Calculated properties

non-crystalline Zr17.8La9.1Ti4.2Si3.8O65.2 by r2SCAN+rVV10 (remark: a learned potential made the glass) → average Z*(La) 4.26 e, average Z*(O) -2.46 e, average Z*(Si) 3.47 e, average Z*(Ti) 4.39 e, average Z*(Zr) 4.99 e